Calculated properties

We ran GGA-PBE on the (100) surface of Cu2Zn (C2/m) (11.8 Å film) and found that its average nearest-neighbor distance ⟨dNN⟩ is 2.548 angstrom, its z_max − z_min of the slab's atomic positions is 10.39 angstrom and its shortest interatomic distance is 2.493 angstrom.
When the (11-20) surface of Al2PAs (R3m) (15.8 Å film) is calculated with RPBE (remark: doubtful: it includes the strain energy of another functional's geometry), the γ_surf is 0.7 J/m^2.